First-principles data

Compound & Space group & Case & Theory & Work function φ [eV] \\
\hline
MgCu2Zn4 & #166 & (0001) face, thickness t = 12.4 Å & PBEsol+D3(BJ) & 4.01 \\